Calculated properties

Crystal & Symmetry & Case & Functional & Remark & Result & experimental value \\
\hline
cubic ScMnFe4 & F-43m & substitutional Os on the Fe site (Os(Fe)), 1 out of 16 & BEEF-vdW & - & density of states within about 0.4 eV of the Fermi energy 1.020 states/eV per atom; spin polarization near E_F -3.32 %; net spin magnetisation per cell 41.07 μB; maximum local spin moment 3.499 μB & - \\
B-type scandium sesquioxide & C2/m & - & DSH & - & calculated largest gap near E_F 6.476 eV; calculated HOMO-LUMO gap 6.476 eV & Sc2O3 (Ia-3): band gap = 6.0 eV (approximate) \\
trigonal ZrCuAl & P31m & neutral antisite Cu on the Al sublattice (Cu(Al)), supercell of 27 atoms & GGA-PBEsol & - & density of states within about 0.4 eV of the Fermi energy 0.571 states/eV per atom & - \\
orthorhombic Fe2Pd7 & Fmmm & (001) surface, thickness t = 11.6 Å & GGA-PBEsol & - & electron work function 4.93 eV & - \\
CeRuSi3 & I4mm & (100) surface, 10.4 Å film & GGA-PBEsol & - & density of states within about 0.2 eV of the Fermi energy 1.345 states/eV per atom & - \\
tetragonal MnPt4Ni5 & P4/m & (101) surface, thickness t = 9.2 Å & HSE & - & net magnetization 1.11 μB per atom & - \\
rhombohedral Ba2SrAg & R3m & - & DFT-LDA & - & E_form 0.03 eV per atom & - \\
monoclinic SnSi6C4Ge3 & Cm & - & SCAN+rVV10 & - & density of states within about 0.4 eV of the Fermi energy 0.133 states/eV per atom & - \\
orthorhombic Sr5CaAs4P2 & Amm2 & - & vdW-DF-cx & doubtful: it includes the strain energy of another functional's geometry & mixing energy relative to Ca3As2P and Sr3As2P in the P-62m structure 5.888 meV/atom & - \\
tetragonal CuSn2S4 & I4_1/amd & substitutional Ag on the Cu site (Ag(Cu)), 1 out of 4 & r²SCAN & doubtful: it includes the strain energy of another functional's geometry & substitution energy 0.41 eV & - \\
pilsenite (Bi4Te3) & - & substitutional Sb on the Bi site (Sb(Bi)) (6-fold site), dopant: Sb, 25% & PBE0 & doubtful & calculated largest gap near E_F 0.820 eV; calculated HOMO-LUMO gap 0.820 eV & - \\
monoclinic Sr2Rh2Ga3 & C2/m & substitutional Pd on the Rh site (Pd(Rh)), 1 out of 8 & GGA-PBEsol & doubtful: the cells may differ in a second way, such as a distortion that only some of them made, so their differences needn't come from the stated change & substitution energy -0.21 eV & - \\
tetragonal CaLaSe2 & P4/mmm & neutral La vacancy (V(La)), supercell of 32 atoms & r²SCAN & - & mean radial displacement of the defect's first coordination shell (positive outward) 0.002 angstrom; greatest distance moved by any host atom 0.077 angstrom & - \\
tetragonal YbMnSb2 & P4/nmm & substitutional Cd on the Sb site (Cd(Sb)) (8-fold site), 1 out of 16 & r²SCAN & doubtful & substitution energy 0.76 eV & - \\
monoclinic Y4HfZrAs5P & Cm & - & BEEF-vdW & - & calculated energy gap 0.00 eV & - \\
Sc4SnC2Se & P-6m2 & neutral Se-on-Sn antisite, 32-atom cell & HSE & - & density of states within about 0.4 eV of the Fermi energy 0.145 states/eV per atom & - \\
Mg5Cu & - & (10-10)-oriented slab, t_film ≈ 9 Å, surface ∥ parent {11-20}_hex, In replacing the outermost Mg & GGA-PBEsol & - & electron work function 4.10 eV & - \\
InAl5N4As2 & R3 & B substituting for Al (site 2 of 3), 1 in 10 & MACE-MPA-0 (machine-learned potential) & - & substitution energy 2.60 eV & - \\
rhombohedral Mo2Ru5 & R-3m & (11-20) surface, thickness t = 5.4 Å & r²SCAN & - & surface formation energy 2.76 J/m^2 & - \\
tetragonal BaMg2PtAu & I4mm & (100) surface, thickness t = 6.6 Å & r²SCAN & - & surface formation energy 0.85 J/m^2 & - \\
Ca2Pt2Cd & Immm & - & PET-OMat-S (machine-learned potential) & - & V/N 22.9 Å3/atom & - \\
tetragonal Mg2Y3Ag & P4/mmm & neutral Ag vacancy (V(Ag)), supercell of 24 atoms & HSE & - & density of states within about 0.4 eV of the Fermi energy 0.755 states/eV per atom & - \\
tetragonal V2Ni9Ge & P4/mmm & neutral Ge vacancy (Vac(Ge)), 48 atoms per supercell, pure elements as reference & r2SCAN+rVV10 & doubtful: it includes the strain energy of another functional's geometry & formation enthalpy 1.96 eV & - \\
tetragonal Hf2TiSi2 & P4/mbm & - & PET-OMat-S (machine-learned potential) & - & elastic constant C44 119.0 GPa; Poisson's ratio (Hill) 0.251; aggregate compressional wave velocity V_P 5.459 km s⁻¹; speed of sound (shear waves, polycrystal) 3.148 km s⁻¹; Debye temperature from elastic constants 402.6 K & - \\